DFT results

A W atom (bonded to 6 F) of intact adsorbed WF6 on adsorbate-free W (110) facet (adsorbed at an areal density of 0.88/nm²) was studied in PBEsol ΔSCF on r²SCAN+rVV10 geometries (remark: its lab check passed, but had no case like this; at best metastable, as a reacted form is lower; less sure for a transition metal in a compound), where its core-level W 4f7/2 binding energy (from the Fermi level, calibrated to one measured line) equals 33.93 eV and its core-level W 4f7/2 binding-energy shift (relative to the substrate's own line) equals 2.54 eV.